DFT results

Sr3Al2Sn3 (space group Cmcm) / r2SCAN meta-GGA / real part of the dielectric constant at a wavelength of 633 nm 12 / imaginary part of the relative permittivity at 633 nm 18
TaV2B4 (space group Immm) / r2SCAN meta-GGA / C11 646 GPa / C12 158 GPa / C13 115 GPa / C22 529 GPa / C23 167 GPa / C33 638 GPa
tetragonal HfTiSb (space group P4/nmm) / r2SCAN meta-GGA / real part of the dielectric constant at a wavelength of 633 nm 2.0 / imaginary part of the relative permittivity at 633 nm 21
tetragonal Ba2SrCaAu (space group P4/mmm) / r2SCAN meta-GGA / zz component of the Ba electric-field-gradient tensor in its principal axis system -6.14 ×10²¹ V/m² / electric field gradient asymmetry η at the barium nucleus 0.21 / magnitude of the Ba quadrupole coupling constant 35.0 MHz / highest NQR transition frequency for Ba 17.6 MHz / zz component of the Sr electric-field-gradient tensor in its principal axis system -6.70 ×10²¹ V/m² / electric field gradient asymmetry η at the strontium nucleus 0.00
monoclinic C3H10NBr (space group P2_1/m) / r²SCAN+rVV10 / average Bader volume per C atom 9.0 Å3 / average Bader volume per H atom 5.5 Å3 / average Bader volume per N atom 9.0 Å3 / average Bader volume per Br atom 42.3 Å3
orthorhombic Ag2GaSnTe4 (space group Fmm2) / r²SCAN+rVV10 / enthalpy of formation -0.17 eV/atom
rhombohedral K4Dy3PuS8 (space group R-3m) / HSE06 hybrid DFT (remark: 4f levels left out) / computed bandgap 2.37 eV
orthorhombic Sr3Zn9Al2 (space group Immm) / r2SCAN meta-GGA / n(Zn 3d) per atom summed over filled states 10 / DOS-weighted average of E − E_F over occupied Zn 3d states -7.50 eV / n(Al 3p) per atom summed over filled states 3.4 / DOS-weighted average of E − E_F over occupied Al 3p states -2.90 eV